Calculated properties

crystal & symmetry & functional & remark & result \\
\hline
Sc$_{2}$ZnAl$_{3}$ & P6$_{3}$/mmc & vdW-DF3-opt2 & - & electronic density of states near the Fermi level (within about 0.4 eV) 0.702 states/eV per atom \\
BaSrCl$_{2}$Br$_{2}$ & P4mm & WC & doubtful: it includes the strain energy of another functional's geometry & ΔE$_{mix}$ vs. P4/nmm SrClBr and P4/nmm BaClBr 6.716 meV atom⁻¹ \\